Relaxed structures from a DFT study of these cases:
- MoOCl4 adsorbed on hydroxylated wurtzite ZnO(0001), with 5.6 bridging OH per nm²
- the reaction MoOCl4 → MoOCl3* + Cl* (with one of the surface's O pulled off it and onto the Mo) on hydroxylated wurtzite ZnO(0001), with 5.6 bridging OH per nm²

They can include metastable forms and reference structures, such as a clean host or a free molecule. Learned potentials proposed many of the starting structures, and made any amorphous part.

A slab (H12O54Zn48), relaxed in r2SCAN+rVV10 with the first 54 atoms held:
114
Lattice="11.174 0 0 -5.587 9.677 0 0 0 30" pbc="T T F"
H 0.863 1.576 6
H 6.45 1.576 6
H 0.863 4.802 6
H 6.45 4.802 6
H 0.863 8.027 6
H 6.45 8.027 6
O 0.86 1.577 6.964
O 6.447 1.577 6.964
O 3.672 3.197 6.997
O 9.259 3.197 6.997
O 0.86 4.803 6.964
O 6.447 4.803 6.964
O -1.915 6.423 6.997
O 3.672 6.423 6.997
O 0.86 8.028 6.964
O 6.447 8.029 6.964
O -1.915 9.648 6.997
O 3.672 9.648 6.997
Zn 4.475 1.585 7.592
Zn 10.062 1.585 7.592
Zn 1.898 3.19 7.626
Zn 7.486 3.19 7.626
Zn -1.112 4.81 7.592
Zn 4.475 4.81 7.592
Zn -3.688 6.416 7.626
Zn 1.898 6.416 7.626
Zn -1.112 8.036 7.592
Zn 4.475 8.036 7.592
Zn -3.688 9.642 7.626
Zn 1.898 9.642 7.626
O 4.606 1.587 9.586
O 10.193 1.587 9.586
O 1.752 3.179 9.559
O 7.339 3.179 9.559
O -0.981 4.812 9.586
O 4.606 4.812 9.586
O 1.752 6.405 9.559
O 7.339 6.405 9.559
O -0.981 8.038 9.586
O 4.606 8.038 9.586
O -3.836 9.63 9.559
O 1.752 9.63 9.559
Zn 3.638 3.2 10.166
Zn 9.225 3.2 10.166
Zn -1.949 6.425 10.166
Zn 3.638 6.425 10.166
Zn -1.949 9.651 10.166
Zn 3.638 9.651 10.166
Zn 0.864 1.565 10.272
Zn 6.451 1.565 10.272
Zn 0.864 4.791 10.272
Zn 6.451 4.79 10.272
Zn 0.864 8.016 10.272
Zn 6.451 8.016 10.272
O 3.6 3.23 12.121
O -1.974 6.421 12.147
O 3.588 6.449 12.112
O 3.598 9.651 12.1
O 6.421 1.61 12.205
O 9.201 3.155 12.154
O 0.877 4.809 12.22
O 6.491 4.787 12.236
O 0.845 7.975 12.191
O 6.504 8.017 12.244
O -2.005 9.645 12.162
O 0.879 1.568 12.272
Zn 4.52 1.604 12.714
Zn -1.024 4.795 12.705
Zn 4.561 4.851 12.684
Zn 4.567 8.043 12.68
Zn 10.137 1.535 12.778
Zn -1.02 8.039 12.784
Zn 1.747 9.616 12.767
Zn 1.8 3.221 12.912
Zn 7.388 3.162 12.93
Zn 7.4 6.392 12.942
Zn 1.791 6.42 12.965
Zn -3.804 9.631 12.988
O -1.058 4.742 14.642
O 4.574 4.971 14.598
O 4.604 8.147 14.584
O 10.099 1.422 14.744
O 4.446 1.692 14.653
O -1.027 8.066 14.719
O 1.643 9.646 14.664
O 1.838 3.268 14.909
O 1.835 6.4 14.921
O 7.401 3.099 14.969
O 7.438 6.328 14.982
O -3.834 9.645 15.095
Zn -1.791 6.412 15.349
Zn 3.734 0.011 15.383
Zn 6.273 1.485 15.357
Zn 0.761 1.691 15.41
Zn 9.334 3.117 15.354
Zn 3.745 3.371 15.365
Zn 6.328 4.719 15.438
Zn 3.724 6.57 15.402
Zn 3.47 9.543 15.355
Zn 6.324 7.916 15.464
Zn 0.718 4.853 15.551
Zn 0.861 8.068 15.757
O 5.317 0.182 16.699
O -0.222 3.072 16.693
O -0.235 6.374 16.72
O 5.109 3.805 16.824
O 5.118 6.989 16.841
O 2.589 8.622 16.864
H 5.382 6.268 17.422
H 3.174 8.094 17.419
H 5.386 3.155 17.476
H -0.305 2.971 17.645
H 5.352 0.201 17.659
H -0.338 6.289 17.672

A slab (Cl4H12MoO55Zn48), relaxed in r2SCAN+rVV10 with the first 54 atoms held:
120
Lattice="11.174 0 0 -5.587 9.677 0 0 0 30" pbc="T T F"
H 0.863 1.576 6
H 6.45 1.576 6
H 0.863 4.802 6
H 6.45 4.801 6
H 0.863 8.027 6
H 6.45 8.027 6
O 0.86 1.577 6.964
O 6.447 1.577 6.964
O 3.672 3.197 6.997
O 9.259 3.197 6.997
O 0.86 4.803 6.964
O 6.447 4.803 6.964
O -1.915 6.423 6.997
O 3.672 6.423 6.997
O 0.86 8.028 6.964
O 6.447 8.029 6.964
O -1.915 9.648 6.997
O 3.672 9.649 6.997
Zn 4.475 1.585 7.592
Zn 10.062 1.585 7.592
Zn 1.898 3.19 7.625
Zn 7.486 3.19 7.625
Zn -1.112 4.81 7.592
Zn 4.475 4.81 7.592
Zn -3.689 6.416 7.625
Zn 1.899 6.416 7.625
Zn -1.112 8.036 7.592
Zn 4.475 8.036 7.592
Zn -3.689 9.642 7.625
Zn 1.898 9.642 7.625
O 4.606 1.587 9.586
O 10.193 1.587 9.586
O 1.751 3.179 9.559
O 7.339 3.179 9.559
O -0.981 4.812 9.586
O 4.606 4.812 9.586
O 1.752 6.405 9.559
O 7.339 6.405 9.559
O -0.981 8.038 9.586
O 4.606 8.038 9.586
O -3.836 9.63 9.559
O 1.751 9.63 9.559
Zn 3.638 3.2 10.166
Zn 9.225 3.2 10.166
Zn -1.949 6.425 10.166
Zn 3.638 6.425 10.166
Zn -1.949 9.651 10.166
Zn 3.638 9.651 10.166
Zn 0.864 1.565 10.272
Zn 6.451 1.565 10.272
Zn 0.864 4.791 10.272
Zn 6.451 4.79 10.272
Zn 0.864 8.016 10.272
Zn 6.451 8.016 10.272
O 3.63 3.172 12.138
O 9.187 3.183 12.138
O -1.974 6.429 12.127
O 3.62 6.423 12.122
O 3.578 9.66 12.129
O 0.868 1.596 12.226
O 6.44 1.587 12.242
O 0.887 4.806 12.207
O 6.491 4.784 12.218
O 0.874 8.009 12.225
O 6.462 8 12.229
O -2.021 9.663 12.152
Zn 10.14 1.575 12.748
Zn -1.022 4.802 12.691
Zn 4.579 4.803 12.69
Zn -1.037 8.053 12.7
Zn 4.545 8.054 12.705
Zn 4.551 1.565 12.805
Zn 1.812 3.21 12.9
Zn 1.813 6.396 12.905
Zn 7.395 6.385 12.917
Zn -3.857 9.642 12.91
Zn 1.76 9.641 12.912
Zn 7.386 3.182 12.956
O -1.021 4.819 14.613
O 4.588 4.83 14.609
O -1.056 8.108 14.643
O 4.526 8.119 14.637
O 10.144 1.541 14.69
O 4.508 1.505 14.782
O 1.863 3.278 14.867
O 1.883 6.381 14.887
O 7.458 6.357 14.909
O -3.975 9.632 14.916
O 1.685 9.614 14.889
O 7.432 3.186 14.958
Zn -1.813 6.438 15.337
Zn 3.777 6.45 15.324
Zn -2.066 9.613 15.318
Zn -1.833 3.202 15.365
Zn 3.74 3.232 15.381
Zn 0.764 7.943 15.399
Zn 6.327 7.92 15.424
Zn 3.599 9.661 15.377
Zn 0.764 1.737 15.492
Zn 6.329 1.64 15.579
Zn 0.728 4.828 15.57
Zn 6.308 4.806 15.598
O -0.163 6.505 16.628
O -0.25 3.265 16.663
O 5.291 3.331 16.708
O 5.376 6.544 16.654
O 2.096 1.652 17.206
O 6.37 0.598 17.398
Cl 9.4 0.03 17.644
H -0.303 3.151 17.617
H -0.273 6.622 17.576
H 5.25 6.752 17.586
Cl -2.324 8.72 17.583
H 7.289 0.426 17.703
H 5.175 3.335 17.663
H 5.844 0.934 18.138
Mo 2.54 1.168 18.794
O 4.172 1.519 19.065
Cl 1.509 2.885 19.908
Cl -4.068 9.303 20.152

A slab (Cl4H12MoO55Zn48), relaxed in r2SCAN+rVV10 with the first 54 atoms held:
120
Lattice="11.174 0 0 -5.587 9.677 0 0 0 30" pbc="T T F"
H 0.863 1.576 6
H 6.45 1.576 6
H 0.863 4.802 6
H 6.45 4.802 6
H 0.863 8.027 6
H 6.45 8.027 6
O 0.86 1.577 6.964
O 6.447 1.577 6.964
O 3.672 3.197 6.997
O 9.259 3.197 6.997
O 0.86 4.803 6.964
O 6.447 4.803 6.964
O -1.915 6.423 6.997
O 3.672 6.423 6.997
O 0.86 8.028 6.964
O 6.447 8.029 6.964
O -1.915 9.648 6.997
O 3.672 9.648 6.997
Zn 4.475 1.585 7.592
Zn 10.062 1.585 7.592
Zn 1.898 3.19 7.625
Zn 7.486 3.19 7.625
Zn -1.112 4.81 7.592
Zn 4.475 4.81 7.592
Zn -3.688 6.416 7.625
Zn 1.898 6.416 7.625
Zn -1.112 8.036 7.592
Zn 4.475 8.036 7.592
Zn -3.688 9.642 7.625
Zn 1.898 9.642 7.625
O 4.606 1.587 9.586
O 10.193 1.587 9.586
O 1.752 3.179 9.559
O 7.339 3.179 9.559
O -0.981 4.812 9.586
O 4.606 4.812 9.586
O 1.752 6.405 9.559
O 7.339 6.405 9.559
O -0.981 8.038 9.586
O 4.606 8.038 9.586
O -3.836 9.63 9.559
O 1.752 9.63 9.559
Zn 3.638 3.2 10.166
Zn 9.225 3.2 10.166
Zn -1.949 6.425 10.166
Zn 3.638 6.425 10.166
Zn -1.949 9.651 10.166
Zn 3.638 9.651 10.166
Zn 0.864 1.565 10.272
Zn 6.451 1.565 10.272
Zn 0.864 4.791 10.272
Zn 6.451 4.79 10.272
Zn 0.864 8.016 10.272
Zn 6.451 8.016 10.272
O 3.628 3.182 12.141
O 9.187 3.186 12.136
O -1.98 6.433 12.128
O 3.619 6.43 12.119
O 3.592 9.665 12.121
O 3.574 0 12.153
O 0.874 1.598 12.226
O 0.884 4.791 12.209
O 6.486 4.79 12.217
O 0.863 7.985 12.221
O 6.47 8.001 12.227
O 6.439 1.577 12.258
Zn -1.023 4.809 12.696
Zn 4.574 4.811 12.698
Zn -1.049 8.058 12.706
Zn 4.555 8.055 12.7
Zn 4.538 1.582 12.817
Zn 10.148 1.582 12.751
Zn 1.814 3.205 12.925
Zn 7.387 3.194 12.936
Zn 1.816 6.376 12.904
Zn 7.392 6.387 12.93
Zn -3.851 9.643 12.916
Zn 1.775 9.607 12.862
O -1.042 4.836 14.615
O 4.587 4.863 14.613
O -1.071 8.134 14.648
O 4.533 8.138 14.624
O 10.136 1.559 14.688
O 4.527 1.562 14.815
O 1.714 9.522 14.846
O 1.876 3.269 14.892
O 1.885 6.348 14.884
O 7.437 6.347 14.927
O -3.963 9.636 14.907
O 7.4 3.186 14.952
Zn 3.775 6.484 15.339
Zn 6.422 1.514 15.356
Zn -1.853 3.214 15.374
Zn 3.753 3.279 15.444
Zn -1.831 6.458 15.352
Zn 0.75 7.887 15.374
Zn 6.331 7.935 15.435
Zn -2.057 9.658 15.361
Zn 3.623 9.664 15.398
Zn 0.754 1.737 15.517
Zn 0.711 4.811 15.582
Zn 6.296 4.8 15.594
O -0.172 6.508 16.627
O -0.288 3.301 16.664
O 5.326 6.648 16.698
O 5.139 3.612 16.931
O 1.894 1.579 17.278
O 6.257 1.307 17.361
Cl 9.299 0.189 17.635
H 5.878 2.208 17.553
H -0.331 3.155 17.616
H 4.831 4.206 17.624
H -0.282 6.651 17.572
H 5.19 6.974 17.595
Cl -2.305 8.731 17.558
H 7.116 1.181 17.797
Mo 2.043 0.898 18.861
O 3.496 1.385 19.527
Cl -4.515 8.712 19.811
Cl 0.559 2.289 19.918

A slab (Cl4H12MoO55Zn48), relaxed in r2SCAN+rVV10 with the first 54 atoms held:
120
Lattice="11.174 0 0 -5.587 9.677 0 0 0 30" pbc="T T F"
H 0.863 1.576 6
H 6.45 1.576 6
H 0.863 4.802 6
H 6.45 4.802 6
H 0.863 8.027 6
H 6.45 8.027 6
O 0.86 1.577 6.964
O 6.447 1.577 6.964
O 3.672 3.197 6.997
O 9.259 3.197 6.997
O 0.86 4.803 6.964
O 6.447 4.803 6.964
O -1.915 6.423 6.997
O 3.672 6.423 6.997
O 0.86 8.028 6.964
O 6.447 8.029 6.964
O -1.915 9.648 6.997
O 3.672 9.648 6.997
Zn 4.475 1.585 7.592
Zn 10.062 1.585 7.592
Zn 1.898 3.19 7.626
Zn 7.486 3.19 7.626
Zn -1.112 4.81 7.592
Zn 4.475 4.81 7.592
Zn -3.688 6.416 7.626
Zn 1.898 6.416 7.626
Zn -1.112 8.036 7.592
Zn 4.475 8.036 7.592
Zn -3.688 9.642 7.626
Zn 1.898 9.642 7.626
O 4.606 1.587 9.586
O 10.193 1.587 9.586
O 1.752 3.179 9.559
O 7.339 3.179 9.559
O -0.981 4.812 9.586
O 4.606 4.812 9.586
O 1.752 6.405 9.559
O 7.339 6.405 9.559
O -0.981 8.038 9.586
O 4.606 8.038 9.586
O -3.836 9.63 9.559
O 1.752 9.63 9.559
Zn 3.638 3.2 10.166
Zn 9.225 3.2 10.166
Zn -1.949 6.425 10.166
Zn 3.638 6.425 10.166
Zn -1.949 9.651 10.166
Zn 3.638 9.651 10.166
Zn 0.864 1.565 10.272
Zn 6.451 1.565 10.272
Zn 0.864 4.791 10.272
Zn 6.451 4.79 10.272
Zn 0.864 8.016 10.272
Zn 6.451 8.016 10.272
O 3.622 0.014 12.134
O 3.615 3.199 12.145
O 9.193 3.196 12.129
O -2 6.447 12.138
O 3.616 6.374 12.129
O 3.601 9.612 12.136
O 0.839 1.59 12.195
O 6.488 1.554 12.248
O 0.845 4.792 12.201
O 0.882 8 12.226
O 6.462 8.037 12.226
O 6.471 4.822 12.252
Zn 10.125 1.566 12.727
Zn -1.046 4.823 12.722
Zn 4.549 7.993 12.725
Zn -1.031 8.056 12.7
Zn 1.78 0.004 12.849
Zn 4.581 1.614 12.767
Zn 4.564 4.793 12.811
Zn 1.77 3.187 12.888
Zn 7.388 3.195 12.897
Zn 1.801 6.364 12.888
Zn 7.377 6.446 12.949
Zn 1.801 9.595 12.928
O -1.04 8.149 14.637
O 10.043 1.528 14.653
O 4.649 1.654 14.735
O -1.127 4.871 14.651
O 4.538 7.904 14.655
O 1.78 0.087 14.809
O 1.725 3.178 14.823
O 4.605 4.748 14.765
O 7.415 3.194 14.906
O 1.785 6.282 14.85
O 7.381 6.546 14.987
O 1.801 9.499 14.958
Zn 3.645 0.07 15.27
Zn 6.467 1.529 15.416
Zn 3.597 3.194 15.416
Zn 9.323 3.198 15.354
Zn -1.855 6.522 15.389
Zn 0.753 7.866 15.416
Zn 6.33 8.191 15.412
Zn 3.743 9.542 15.384
Zn 6.449 4.828 15.451
Zn 3.64 6.342 15.474
Zn 0.665 1.621 15.587
Zn 0.666 4.751 15.55
O 5.392 9.574 16.645
O -0.277 3.215 16.666
O -0.242 6.565 16.678
O 4.04 0.021 17.196
O 4.196 6.504 17.307
O 6.187 5.021 17.41
H 5.314 5.637 17.471
H -0.323 3.213 17.626
H -0.328 6.751 17.619
H 5.329 9.397 17.589
Cl 6.589 1.497 17.726
Cl 3.308 3.005 17.659
H 5.975 4.194 17.863
H 3.549 6.224 17.96
Mo 4.415 0.533 18.825
O -0.348 8.894 19.441
Cl 2.331 0.246 19.704
Cl 4.994 2.162 20.384

A slab (H12O54Zn48), relaxed in r2SCAN+rVV10 with the first 54 atoms held:
114
Lattice="11.174 0 0 -5.587 9.677 0 0 0 30" pbc="T T F"
H 0.863 1.576 6
H 6.45 1.576 6
H 0.863 4.802 6
H 6.45 4.802 6
H 0.863 8.027 6
H 6.45 8.027 6
O 0.86 1.577 6.964
O 6.447 1.577 6.964
O 3.672 3.197 6.997
O 9.259 3.197 6.997
O 0.86 4.803 6.964
O 6.447 4.803 6.964
O -1.915 6.423 6.997
O 3.672 6.423 6.997
O 0.86 8.028 6.964
O 6.447 8.029 6.964
O -1.915 9.648 6.997
O 3.672 9.648 6.997
Zn 4.475 1.585 7.592
Zn 10.062 1.585 7.592
Zn 1.898 3.19 7.626
Zn 7.486 3.19 7.626
Zn -1.112 4.81 7.592
Zn 4.475 4.81 7.592
Zn -3.688 6.416 7.626
Zn 1.898 6.416 7.626
Zn -1.112 8.036 7.592
Zn 4.475 8.036 7.592
Zn -3.688 9.642 7.626
Zn 1.898 9.642 7.626
O 4.606 1.587 9.586
O 10.193 1.587 9.586
O 1.752 3.179 9.559
O 7.339 3.179 9.559
O -0.981 4.812 9.586
O 4.606 4.812 9.586
O 1.752 6.405 9.559
O 7.339 6.405 9.559
O -0.981 8.038 9.586
O 4.606 8.038 9.586
O -3.836 9.63 9.559
O 1.752 9.63 9.559
Zn 3.638 3.2 10.166
Zn 9.225 3.2 10.166
Zn -1.949 6.425 10.166
Zn 3.638 6.425 10.166
Zn -1.949 9.651 10.166
Zn 3.638 9.651 10.166
Zn 0.864 1.565 10.272
Zn 6.451 1.565 10.272
Zn 0.864 4.791 10.272
Zn 6.451 4.79 10.272
Zn 0.864 8.016 10.272
Zn 6.451 8.016 10.272
O 9.161 3.166 12.138
O -2.013 6.42 12.122
O 3.569 6.405 12.139
O 3.633 9.608 12.114
O -1.964 9.671 12.117
O 6.484 1.548 12.226
O 0.881 1.571 12.213
O 3.59 3.226 12.165
O 0.832 4.832 12.215
O 0.868 8.02 12.204
O 6.494 8.056 12.242
O 6.481 4.788 12.268
Zn 4.579 1.585 12.706
Zn 10.143 1.556 12.692
Zn -1.072 4.803 12.706
Zn 4.572 4.849 12.745
Zn -1.033 8.034 12.704
Zn 4.571 7.997 12.71
Zn 1.842 0.001 12.942
Zn 1.712 3.216 12.862
Zn 7.378 6.436 12.942
Zn 1.821 9.593 12.905
Zn 7.367 3.14 12.967
Zn 1.748 6.43 12.97
O 10.156 1.509 14.616
O 4.584 1.715 14.647
O -1.184 4.762 14.629
O 4.627 7.88 14.639
O -1.124 8.022 14.602
O 4.586 4.841 14.732
O 1.958 9.518 14.847
O 1.93 0.096 14.935
O 1.687 3.265 14.87
O 1.687 6.423 14.937
O 7.348 3.05 15.024
Zn 3.568 3.252 14.958
O 7.344 6.47 14.984
Zn 9.3 3.095 15.336
Zn 3.811 9.529 15.32
Zn 6.429 4.762 15.423
Zn -1.894 6.431 15.353
Zn 3.57 6.425 15.422
Zn 6.41 8.184 15.392
Zn 3.85 0.022 15.471
Zn 6.368 1.324 15.521
Zn 0.713 1.607 15.568
Zn 0.578 4.84 15.577
Zn 0.617 8.081 15.659
O 5.44 0 16.61
O -0.291 3.128 16.693
O -0.374 6.36 16.721
O 5.406 9.52 16.654
O 4.098 6.375 17.302
O 6.065 4.936 17.398
H 5.145 5.543 17.458
H -0.412 3.104 17.645
H 5.265 9.279 17.575
H -0.519 6.403 17.669
H 5.908 4.106 17.856
H 3.406 6.28 17.959
